DFT results

Q: What does band alignment (HSE06, as a correction to r²SCAN) give for a (010)-oriented CaCrLaMoO6 surface (space group Pc, monoclinic)?
A: The HSE06 conduction band offset relative to InP is 1.02 eV, the HSE06 valence band offset (hole barrier) from InP is -0.88 eV and the limiting band-offset barrier for carriers from InP at the most stable face (HSE06) is -0.88 eV.

Task: estimate the band alignment (HSE06, as a correction to r²SCAN) result for a (100)-oriented GeO5Sc2 surface (space group C2/c, monoclinic) (remark: about 0.8 eV less on a face of like energy).
Answer: HSE06 conduction band offset relative to InP 2.77 eV

Task: estimate the band alignment (HSE06, as a correction to r²SCAN) result for a (001)-oriented Hf3O8Sn surface (space group P2, monoclinic) (against: InP).
Answer: HSE06 conduction band offset relative to InP 1.39 eV, HSE06 valence band offset (hole barrier) from InP 2.76 eV and minimum band offset relative to InP (HSE06) 1.39 eV

Q: What does band alignment (HSE06, as a correction to r²SCAN) give for a (110)-oriented CaFeO2 surface (space group P-42_1m, tetragonal) (remark: about 2.1 eV more on a face of like energy)?
A: The HSE06 conduction band offset relative to InP is 0.79 eV.

Task: estimate the band alignment (HSE06, as a correction to r²SCAN) result for the (11-2) surface of Y5Ru2O12 (space group C2/m).
Answer: HSE06 conduction band offset relative to InP 0.10 eV, HSE06 valence band offset (hole barrier) from InP 0.80 eV and limiting band-offset barrier for carriers from InP at the most stable face (HSE06) 0.10 eV

Task: estimate the band alignment (HSE06, as a correction to r²SCAN) result for a (100)-oriented O6Si2Zr surface (space group C2/c, monoclinic) (against: InP).
Answer: HSE06 conduction band offset relative to InP 1.37 eV, HSE06 valence band offset (hole barrier) from InP 4.06 eV and minimum band offset relative to InP (HSE06) 1.37 eV

Task: estimate the band alignment (HSE06, as a correction to r²SCAN) result for a (01-12)-oriented GdO2Sc surface (space group R-3m, rhombohedral).
Answer: HSE06 conduction band offset relative to InP 2.18 eV, HSE06 valence band offset (hole barrier) from InP -2.94 eV and limiting band-offset barrier for carriers from InP at the most stable face (HSE06) -2.94 eV

Task: estimate the band alignment (HSE06, as a correction to r²SCAN) result for a (111)-oriented HfO4Sn surface (space group P2/c, monoclinic) (against: InP) (remark: about 0.3 eV more on a face of like energy).
Answer: HSE06 conduction band offset relative to InP 0.83 eV and limiting band-offset barrier for carriers from InP at the most stable face (HSE06) 0.83 eV